First-principles data

We ran DFT-r2SCAN on BaZrSiO5 [C2/c] and found that its highest zone-centre vibration of the computed cell is 932.4 cm⁻¹.

We ran DFT-HSE06 on RbTlCu2I4 [I222] and found that its highest zone-centre vibration of the computed cell is 260.6 cm⁻¹.